LaAlCl6 (Fm-3m, cubic) | PBEsol+SOC | lowest optical phonon at the zone centre (negative if imaginary) -41.43 cm⁻¹
CdSiN2 (I-42d, tetragonal), +2.4% biaxial strain in (001), no Poisson relaxation | hybrid DFT (HSE06) | calculated smallest direct gap 3.311 eV | energy relative to the unstrained cell 17.48 meV/atom | mean in-plane stress, positive in tension 9.445 GPa
RbAg2RhF6 (R-3, rhombohedral), (11-20)-plane biaxial strain: +0.8% | DFT (r2SCAN) | lowest optical phonon at the zone centre (negative if imaginary) 60.77 cm⁻¹ | mean electronic relative permittivity 2.820 | long-wavelength refractive index (mean over directions) 1.679
Cs4BeSb2 (R-3m, rhombohedral) | DFT (r2SCAN) | density 3.645 g/cm³ | mean distance to the nearest neighbour 3.180 Å | lattice constant a 6.473 Å | lattice constant c 29.53 Å | mean distance from the Sb site to its first shell of neighbours 2.279 Å
TiTaRuAl (Pmmm, orthorhombic) | hybrid DFT (HSE06) | density of states within about 0.2 eV of the Fermi level 0.492 states/eV per atom | mean Fermi velocity 5.381 10⁵ m/s
TiRhPt (Imm2, orthorhombic) | PET-OMAD-S (machine-learned potential) | shear modulus (Hill average) 69.44 GPa | Young's modulus (Hill average) 188.7 GPa | Poisson's ratio (Hill average) 0.359 | longitudinal speed of sound in a polycrystal 4.890 km/s | transverse speed of sound in a polycrystal 2.294 km/s | elastic Debye temperature 315.2 K
KSrRhH6 (F-43m), +3% biaxial strain in the (110) plane, other dimensions held | DFT (r2SCAN) | mean distance to the nearest neighbour 1.907 Å | shortest distance from K to its first shell of neighbours 2.757 Å | longest distance from K to its first shell of neighbours 2.831 Å
Hf3Te2 (I4/mmm, tetragonal), uniaxial strain ε = +3% along [100] | r2SCAN+D3(BJ) (remark: without LO-TO splitting) | highest zone-center phonon 177 cm⁻¹